Formula & Symmetry & Case & Method & Remark & Result \\
\hline
Cs$_2$H$_4$AsPO$_8$ & C2 & - & vdW-DF2 & doubtful & orientationally averaged effective hole mass (harmonic average) 6.551 mₑ \\
WSSe & Pmma & nanosheet, 2 layers thick & r2SCAN & - & orientationally averaged effective hole mass (harmonic average) 1.089 mₑ \\
LiCu$_2$TaS$_4$ & P$\bar{4}$2m & - & r2SCAN & doubtful & orientationally averaged effective hole mass (harmonic average) 0.985 mₑ \\
CuAgMnSiS4 & I-4 & - & PBEsol & - & orientationally averaged effective hole mass (harmonic average) 0.451 mₑ; G$_{VRH}$ 22.46 GPa; Young's modulus (Voigt–Reuss–Hill average) 61.57 GPa; highest phonon frequency at q = 0 for the cell used in the calculation 478.4 cm^-1; highest spin moment of any atom 4.112 μB; formation energy referenced to the I$\bar{4}$2m phases of Cu$_2$MnSiS$_4$ and Ag$_2$MnSiS$_4$ 5.077 meV per atom \\
Pb4S3Se & P21/m & - & MS2 & doubtful & orientationally averaged effective hole mass (harmonic average) 0.137 mₑ \\
Mg$_2$Zn$_3$S$_4$Te & R3m & - & r2SCAN & - & orientationally averaged effective hole mass (harmonic average) 0.425 mₑ \\
KLi$_2$Au$_3$P$_2$ & R$\bar{3}$m & - & r2SCAN & - & orientationally averaged effective hole mass (harmonic average) 0.189 mₑ; highest phonon frequency at q = 0 for the cell used in the calculation 380.6 cm^-1 \\
TlHfSe2Cl & P21/m & - & r2SCAN & - & orientationally averaged effective hole mass (harmonic average) 0.807 mₑ \\
RbHgBiBr$_6$ & P312 & - & r2SCAN & doubtful & orientationally averaged effective hole mass (harmonic average) 7.439 mₑ \\
CdGa$_2$SnO$_6$ & C2/c & - & r2SCAN & doubtful & orientationally averaged effective hole mass (harmonic average) 3.012 mₑ \\
Cs2KMoBr4Cl2 & I4/mmm & - & HSE06 & doubtful & orientationally averaged effective hole mass (harmonic average) 2.908 mₑ \\
MgCdSe2 & I-42d & - & r2SCAN & - & orientationally averaged effective hole mass (harmonic average) 0.428 mₑ; G$_{VRH}$ 16.38 GPa; Young's modulus (Voigt–Reuss–Hill average) 44.33 GPa; C11 62.46 GPa; C12 44.12 GPa; C13 44.17 GPa \\